First-principles data

the reaction Ti(C2H4)Br3* → TiBr3* + C2H4* on Al-terminated γ-TiAl(110) / RPBE//rev-vdW-DF2 (remark: the top lies below the separated reactants or products) / barrier height from the adsorbed reactant to the transition state 0.50 eV
an isolated pair of neutral S and Cu atoms, lowest electronic state found, relative to the separate atoms / scalar-relativistic MP2 (remark: not checked against measurements) / interaction energy at a separation of 0.6 Å 506.3 eV / interaction energy at a separation of 0.7 Å 278.3 eV / interaction energy at a separation of 0.8 Å 157.4 eV / interaction energy at a separation of 0.9 Å 93.04 eV / interaction energy at a separation of 1 Å 57.03 eV / interaction energy at a separation of 1.1 Å 35.46 eV